ordered BaZr0.5Ti0.5O3 (space group Fm-3m), -1.5% uniaxial deformation along [111] | PBEsol | E(ε) − E(0) 2.459 meV atom⁻¹ | uniaxial normal stress (compression negative) -3.906 GPa
L12 MnNi3 (space group Pm-3m), -1% uniaxial deformation along [110] | HSE12s (remark: doubtful) | E(ε) − E(0) -124.1 meV atom⁻¹ | uniaxial normal stress (compression negative) -0.348 GPa
ordered MgSe0.5Te0.5 (space group R-3m), -0.5% uniaxial deformation along [1-100] | PET-OMat-S (machine-learned potential) | E(ε) − E(0) 0.171 meV atom⁻¹ | uniaxial normal stress (compression negative) -0.450 GPa
ordered Sc0.25In0.25Ga0.5N (space group R-3m), +1.2% (0001) biaxial strain | r2SCAN | E(ε) − E(0) 4.587 meV atom⁻¹ | mean in-plane stress σ_∥ (positive = tensile) 5.774 GPa
hexagonal perovskite BaNiO3, +3% equibiaxial strain in (0001), other strain components zero | rev-vdW-DF2 | E(ε) − E(0) 15.03 meV atom⁻¹ | mean in-plane stress σ_∥ (positive = tensile) 5.688 GPa
hexagonal GeSb4Te7 (space group P-3m1), +1.6% uniaxial deformation along [1-100] | LDA | E(ε) − E(0) 1.442 meV atom⁻¹ | uniaxial normal stress (compression negative) 0.983 GPa
Cs2TlCl3 (space group Immm), +0.75% (001) biaxial strain | PET-OMAD-S+D3(BJ) (machine-learned potential) | E(ε) − E(0) 0.359 meV atom⁻¹ | mean in-plane stress σ_∥ (positive = tensile) 0.214 GPa
HfSn3O8 (space group P-4m2), -1.5% strain along the [001] axis, no transverse cell relaxation | SevenNet-l3i5+D3(BJ) (machine-learned potential) | E(ε) − E(0) 1.911 meV atom⁻¹ | uniaxial normal stress (compression negative) -2.942 GPa
tetragonal BaPbO3 (space group I4/mcm), +1% biaxial strain in the (100) plane | MACE-MPA-0 (machine-learned potential) | E(ε) − E(0) 1.829 meV atom⁻¹ | mean in-plane stress σ_∥ (positive = tensile) 1.755 GPa
ε1-Cu3Ge (space group Pmmn), +1.5% (001) biaxial strain | PBEsol (remark: doubtful) | E(ε) − E(0) 2.890 meV atom⁻¹
OsGa3 (space group P42/mnm), +2.4% equibiaxial strain in (001), other strain components zero | r2SCAN | E(ε) − E(0) 20.22 meV atom⁻¹ | mean in-plane stress σ_∥ (positive = tensile) 7.136 GPa
ordered AlP0.5Sb0.5 (space group R3m), -1.2% (0001) biaxial strain | r2SCAN | E(ε) − E(0) 3.423 meV atom⁻¹ | mean in-plane stress σ_∥ (positive = tensile) -1.874 GPa
Ga4B2As3Sb3 (space group P3m1), +0.5% (0001) biaxial strain | PBEsol | E(ε) − E(0) 0.455 meV atom⁻¹ | mean in-plane stress σ_∥ (positive = tensile) 0.666 GPa
YBS3 (space group C2/m), +0.75% (001) biaxial strain | vdW-DF2 | E(ε) − E(0) 0.873 meV atom⁻¹ | mean in-plane stress σ_∥ (positive = tensile) 0.939 GPa
YbHgSn (space group P63mc), -2% biaxial strain in the (0001) plane | r2SCAN+SOC | E(ε) − E(0) 7.953 meV atom⁻¹ | mean in-plane stress σ_∥ (positive = tensile) -2.707 GPa
CGe2Si5 (space group I-42m), shear strain of +1.5% between the [110] and [001] directions | PBEsol | E(ε) − E(0) 1.083 meV atom⁻¹ | shear stress component 1.315 GPa
pseudocubic Si3P4 (space group P-43m), +1.5% biaxial strain in the (110) plane, other dimensions held | PBEsol | E(ε) − E(0) 4.715 meV atom⁻¹ | mean in-plane stress σ_∥ (positive = tensile) 2.719 GPa
ThOsH6 (space group R-3m), +1% (10-10) biaxial strain | MACE-MPA-0+D3(BJ) (machine-learned potential) | E(ε) − E(0) 1.248 meV atom⁻¹ | mean in-plane stress σ_∥ (positive = tensile) 2.325 GPa
4H-SnS2 (space group P63mc), +0.75% shear strain between [1-100] and [11-20] | r2SCAN+D3(BJ) | E(ε) − E(0) 0.203 meV atom⁻¹ | shear stress component 0.372 GPa
Sr2AsCl (space group R-3m), +1% (0001) biaxial strain | LDA | E(ε) − E(0) 1.131 meV atom⁻¹ | mean in-plane stress σ_∥ (positive = tensile) 0.665 GPa
Al2SiS (space group I-42d), +1% uniaxial strain along [100] | PBEsol | E(ε) − E(0) 0.348 meV atom⁻¹ | uniaxial normal stress (compression negative) 0.561 GPa
K2TlCl3 (space group Immm), +1.5% equibiaxial strain in (100), other strain components zero | SevenNet-0 (machine-learned potential) | E(ε) − E(0) 1.669 meV atom⁻¹ | mean in-plane stress σ_∥ (positive = tensile) 0.527 GPa
MgPb2SnS4 (space group P2/m), -1.2% uniaxial deformation along [100] | LDA | E(ε) − E(0) 0.640 meV atom⁻¹ | uniaxial normal stress (compression negative) -0.745 GPa
HgGa4P4Se (space group R3m), +0.75% biaxial strain in the (0001) plane | r2SCAN+D3(BJ) | E(ε) − E(0) 1.308 meV atom⁻¹ | mean in-plane stress σ_∥ (positive = tensile) 1.278 GPa
GaAl3As3Sb (space group P3m1), +2.4% biaxial strain in the (0001) plane | r2SCAN | E(ε) − E(0) 13.14 meV atom⁻¹ | mean in-plane stress σ_∥ (positive = tensile) 3.444 GPa
Ga3NAs2 (space group I-4m2), +0.5% biaxial strain in the (001) plane | MS-PBEl | E(ε) − E(0) 0.463 meV atom⁻¹ | mean in-plane stress σ_∥ (positive = tensile) 0.503 GPa
RbBrF2 (space group P63/mmc), +1% (0001) biaxial strain | AM05 | E(ε) − E(0) 0.336 meV atom⁻¹ | mean in-plane stress σ_∥ (positive = tensile) 0.197 GPa
3R-MoSe2 (space group R3m), -0.8% uniaxial strain along [0001] | r2SCAN+D3(BJ) | E(ε) − E(0) 0.284 meV atom⁻¹ | uniaxial normal stress (compression negative) -0.391 GPa
wurtzite CdTe (space group P63mc), shear strain of +3% between the [11-20] and [1-100] directions | bond-order (force field) | E(ε) − E(0) 1.511 meV atom⁻¹ | shear stress component 0.473 GPa
ZnTe (space group P6422), +0.75% uniaxial deformation along [0001] | Stillinger-Weber (force field) (remark: doubtful: it relaxed to a cell whose proportions differ from the given one's by over 8%) | E(ε) − E(0) 0.260 meV atom⁻¹ | uniaxial normal stress (compression negative) 0.434 GPa
ordered AgSn0.5Ge0.5Br3 (space group R3), -3% uniaxial deformation along [0001] | PBEsol | E(ε) − E(0) 1.093 meV atom⁻¹ | uniaxial normal stress (compression negative) -0.394 GPa
NaAg2InCl6 (space group R3), -4.5% (0001) biaxial strain | r2SCAN | E(ε) − E(0) 14.60 meV atom⁻¹ | mean in-plane stress σ_∥ (positive = tensile) -2.082 GPa